HfMn4As2 in P42/mnm | MACE-MPA-0 (machine-learned potential) | VRH shear modulus G: 61.85 GPa | aggregate Young's modulus Y (VRH): 159.9 GPa | C11: 186.9 GPa | C12: 90.16 GPa | C13: 98.15 GPa | C33: 213.6 GPa
Sr3GeO in Imma | HSE | CBM effective mass: 0.14 m_0
Li2B2Se3S in C2 | HSE | mean atomic volume: 16.8 Å^3/atom
Cs2KIrF6(110) surface in Fm-3m, t_film = 9.6 Å | r2SCAN+SOC | calculated lowest direct bandgap: 2.224 eV
WMo5Al2 in P-4m2, titanium-for-tungsten substitution, 1 of 4 replaced | r²SCAN | length of lattice vector a: 4.947 Å | c: 4.959 Å | avg. dopant–NN distance (14 neighbors): 2.878 Å | change in average atomic volume: 0.048 %
Zn6S5Se(100) surface in C2, t_film = 5.7 Å | r²SCAN | valence band maximum below the vacuum level: 6.10 eV
Li2SiTeSe2 in Cmc2_1 | WC | mean atomic volume: 25.0 Å^3/atom
AlB2-type yttrium diboride, tantalum-for-yttrium substitution, 1 of 8 replaced | mBEEF | density of states N(E) averaged over approximately EF ± 0.4 eV: 0.230 states/eV per atom
La4PdAg3 in P4/mmm | r2SCAN+rVV10 | density of states N(E) averaged over approximately EF ± 0.2 eV: 0.963 states/eV per atom
CaPt2AlGe(100) surface in P4/nmm, t_film = 8.2 Å | rMS-RPBEl | density of states N(E) averaged over approximately EF ± 0.2 eV: 0.466 states/eV per atom
Ti7CN6 in C2/m | r2SCAN+rVV10 | density of states N(E) averaged over approximately EF ± 0.4 eV: 0.385 states/eV per atom
AgBi2SbTe4 in I4/mmm | r²SCAN | density ρ: 7.673 g/cm³ | mean nearest-neighbour distance: 3.106 Å | length of lattice vector a: 6.348 Å | c: 12.44 Å | mean separation ⟨d⟩ between antimony and its 6 closest neighbors: 3.157 Å | mean separation ⟨d⟩ between bismuth and its 6 closest neighbors: 3.153 Å
TiMo11(010) surface in Cmmm, t_film = 6.6 Å | HSE | electron work function: 4.83 eV
Sn2S3Se in P-1, 2D form, 2-layer-thick film | rVV10 | electron affinity (EA): 5.72 eV
Ga5AlAs4Sb2 in Pmm2 | LDA | calculated electronic gap between occupied and empty levels: 0.084 eV
stannite Cu2HgSnSe4 in I-42m, Mg substituting for Sn, 1 in 4 | GGA-PBEsol | substitutional energy: -0.84 eV
Sr2MgBi2(110) surface in Cmc2_1, t_film = 18.8 Å | r²SCAN | electron affinity (EA): 2.33 eV
Y2PdGa in P4/mmm | PET-OMat-S (machine-learned potential) | VRH shear modulus G: 33.03 GPa | aggregate Young's modulus Y (VRH): 86.31 GPa | C11: 117.1 GPa | C12: 56.76 GPa | C13: 56.83 GPa | C33: 97.25 GPa
Cs3ClBr2(10-10) surface in P-3m1, t_film = 13.0 Å | r²SCAN | valence band maximum below the vacuum level: 5.00 eV
TaMoNiAl in F-43m, rhenium-for-molybdenum substitution, dopant: Re, 12.5% | HSE | density of states N(E) averaged over approximately EF ± 0.4 eV: 0.255 states/eV per atom
La2MnNiO6(010) surface in P2_1/c, t_film = 8.1 Å | r²SCAN | electron affinity (EA): 4.48 eV
ScTiAl6 in P4/mmm, neutral scandium on the aluminum site (next to 8 Al and 4 Ti), calculated in a cell of 32 atoms | TM | density of states N(E) averaged over approximately EF ± 0.4 eV: 0.444 states/eV per atom
Si4SeS3 in C2 | vdW-DF2 | formation energy: -0.40 eV atom⁻¹
HfPtAl(10-10) surface in P-62m, t_film = 6.1 Å | r²SCAN | density of states N(E) averaged over approximately EF ± 0.2 eV: 0.836 states/eV per atom
SnPt3S5Te3 in P1, phosphorus-for-tellurium substitution (site 3 of 3), 1 of 6 replaced | HSE06+D3(BJ) | density of states N(E) averaged over approximately EF ± 0.4 eV: 0.170 states/eV per atom
Mo9NiSi6 in C2, neutral Si-on-Mo antisite (15-fold site), 32-atom cell | GGA-PBEsol | density of states N(E) averaged over approximately EF ± 0.4 eV: 0.620 states/eV per atom
FrZnI3(110) surface in Cmc2_1, t_film = 14.5 Å | GGA-PBEsol | calculated lowest direct bandgap: 3.175 eV
IrAg2Zn5 in C2/m, neutral N interstitial, 32-atom cell, from the pure elements | r2SCAN+SOC (remark: doubtful: it includes the strain energy of another functional's geometry) | defect formation energy: 1.82 eV
Hf4ZnGa in P4/mcc, (101) surface, 4.0 Å film | HSE03 | electron work function: 3.79 eV
ScGa2Al3N6 in P3m1, neutral nitrogen monovacancy (site 6 of 6), calculated in a cell of 36 atoms | HSE | calculated width of the largest electronic gap close to EF: 3.245 eV | calculated electronic gap between occupied and empty levels: 0.000 eV
Mg2AsN3 in Cmc2_1, sulfur-for-nitrogen substitution (next to 1 As), 1 of 24 replaced | PBEsol0 (remark: doubtful: the cell isn't fully relaxed) | calculated width of the largest electronic gap close to EF: 2.812 eV | calculated electronic gap between occupied and empty levels: 1.483 eV | total spin moment per cell: 1 μ_B | maximum local spin moment: 0.215 μ_B
W2As3 in C2/m, cobalt-for-tungsten substitution (6-fold site), 1 of 12 replaced | PBEsol+DMFT | max. long-lived d moment (PM state): 0.149 μ_B | max. d-shell μ_inst: 1.395 μ_B